Compound & Symmetry & Case & Functional & Share of the lattice thermal conductivity that is tunnelling between modes at 300 K by the Boltzmann equation in a learned potential [%] & Share of the heat-carrying phonons' scattering that is by four-phonon collisions at 300 K by the Boltzmann equation in a learned potential [%] & Free path beyond which half of the heat is carried at 300 K by the Boltzmann equation in a learned potential [nm] & Lattice thermal conductivity along a at 300 K by the Boltzmann equation in a learned potential [W/(m K)] & Lattice thermal conductivity along b at 300 K by the Boltzmann equation in a learned potential [W/(m K)] & Lattice thermal conductivity along c at 300 K by the Boltzmann equation in a learned potential [W/(m K)] \\
\hline
CsTlCd$_{2}$As$_{2}$Se$_{6}$ & Pmn2$_{1}$, no. 31 & temperature: 300 & Boltzmann equation in PET-MAD, on a structure that the potential relaxed and DFT didn't & 28.40 & 15.6 & 17.4 & 0.42 & 0.36 & 0.48 \\
Be$_{6}$SiS$_{8}$ & P$\bar{4}$2m, no. 111 & temperature: 300 & Boltzmann equation in PET-MAD, on a structure that the potential relaxed and DFT didn't & 0.85 & 3.5 & 172.1 & 53.47 & 53.47 & 56.70 \\